{"formula": "gaseous SnCp", "case": "name: (cyclopentadienyl)tin", "xc": "ωB97X-D3(BJ)", "Hirshfeld charge on the Sn atom [e]": 0.20, "Hirshfeld charge on the cyclopentadienyl ligand [e]": -0.20, "Hirshfeld spin population on the Sn atom": 0.84, "Hirshfeld spin population on the cyclopentadienyl ligand": 0.16}